{"formula": "oxygen-vacancy–fluorine complex near the interface of an amorphous HfO2 film on amorphous In3GaZn2O8", "case": "2.0 Å into the amorphous HfO2 from interface 1", "xc": "r2SCAN meta-GGA", "remark": "one site in one model; a lower structure may be missing; not checked against measurements", "E_bind (> 0 if bound) relative to interstitial F 5.7 Å into amorphous HfO2, EF at VBM (a-In3GaZn2O8) [eV]": 0.35, "binding energy versus interstitial F 5.7 Å into amorphous HfO2, positive if bound, EF at the center of the a-In3GaZn2O8 band gap [eV]": 0.35, "energy to release F to an interstitial site 5.7 Å into amorphous HfO2, Fermi level at the CBM of amorphous In3GaZn2O8 [eV]": 0.35}